Calculated properties

AlBN2 (Pm, monoclinic), biaxially strained by +3.6% in the (100) plane by r2SCAN+rVV10 → cell length a 3.131 angstrom, b lattice parameter 2.882 angstrom, cell length c 4.587 angstrom, theoretical density 2.768 g cm⁻³, average distance from each atom to its closest neighbor 1.541 angstrom, minimum distance from B to its nearest neighbors 1.364 angstrom
Pb4SnSTe4 (R-3m, rhombohedral), biaxially strained by +2% in the (10-10) plane by HSE → cell length a 4.471 angstrom, cell length c 56.30 angstrom, theoretical density 7.482 g cm⁻³, average distance from each atom to its closest neighbor 3.154 angstrom, minimum distance from S to its nearest neighbors 3.010 angstrom, longest S bond length in the first coordination shell 3.091 angstrom
ordered Mg0.2Cd0.2Hg0.6S (R3m, rhombohedral), biaxially strained by -3% in the (10-10) plane by r²SCAN → cell length a 4.232 angstrom, cell length c 49.11 angstrom, theoretical density 6.084 g cm⁻³, average distance from each atom to its closest neighbor 2.498 angstrom, minimum distance from Mg to its nearest neighbors 2.424 angstrom, longest Mg bond length in the first coordination shell 2.492 angstrom
trigonal silver dicyanamide (AgC2N3), ε_[1-100] = +1%, uniaxial by r²SCAN (remark: doubtful: two programs disagree under PBEsol) → cell length a 3.553 angstrom; vs lab value: unstrained AgC2N3 (P3121): a = 3.601, c = 22.868 Å (single crystal, X-ray diffraction)
antiperovskite Ca3NBi, under 0.5 GPa by GGA-PBEsol → cell length a 4.830 angstrom, theoretical density 5.059 g cm⁻³, average distance from each atom to its closest neighbor 2.615 angstrom, minimum distance from N to its nearest neighbors 2.415 angstrom, longest N bond length in the first coordination shell 2.415 angstrom, (V − V_0)/V_0 -0.827 %; vs lab value: Ca3NBi (cubic Pm3m anti-perovskite, Pm-3m) at ambient pressure: a = 4.888 Å (305 K)
MgZn5S4Se2 (P3m1, trigonal) by r²SCAN → cell length a 3.898 angstrom, cell length c 19.24 angstrom, theoretical density 4.180 g cm⁻³, average distance from each atom to its closest neighbor 2.369 angstrom, minimum distance from Se to its nearest neighbors 2.420 angstrom, longest Se bond length in the first coordination shell 2.482 angstrom
Sc2Ti2BiSb (I4mm, tetragonal) by r²SCAN → cell length a 4.075 angstrom, cell length c 15.55 angstrom, theoretical density 6.641 g cm⁻³, average distance from each atom to its closest neighbor 2.912 angstrom
MgPb2SnSe4 (C2/m) by GGA-PBEsol → cell length a 13.93 angstrom, b lattice parameter 4.173 angstrom, cell length c 7.252 angstrom, theoretical density 6.988 g cm⁻³, average distance from each atom to its closest neighbor 2.863 angstrom, conventional unit cell angle β 100.1 degrees